First-principles data

According to DFT (r2SCAN), monoclinic CoSe2Te (C2/m) has an unscreened plasma energy of the conduction electrons of 3.99 eV, an unscreened plasma energy (minimum over polarisation directions) of 2.33 eV, a lowest plasmon frequency of 20.11 eV, an α_s (opaque sample) of 44 %, a T_lum (film thickness 10 nm) of 23 % and an energy width ΔE of the hyperbolic window of 0.24 eV.